{"compound": "rhombohedral manganese ferrite", "space_group": "No. 166", "method": "r²SCAN+U+rVV10", "max. atomic moment [μB]": 4.09, "magnetisation μ0M [T]": 0.00, "FM stabilisation energy against the most favourable competing order [meV per magnetic atom]": -216.6, "experimental value": "MnFe2O4 (Fd-3m): saturation magnetisation 0.515 T (298 K); MnFe2O4 (spinel, Fd-3m): ordered moment 4.6 μB (powder, for Mn, 4.2 K, mean over tetrahedral A site, about 81% Mn, rest Fe, neutron diffraction)"}
{"compound": "rhombohedral Sc5C2", "space_group": "No. 166", "method": "DFT-r2SCAN", "remark": "the magnetic order is undecided", "max. atomic moment [μB]": 0.49, "magnetisation μ0M [T]": 0.00, "abs((N_↑ − N_↓)/(N_↑ + N_↓)) at EF [%]": 0.00, "FM stabilisation energy against the most favourable competing order [meV per magnetic atom]": 0.0}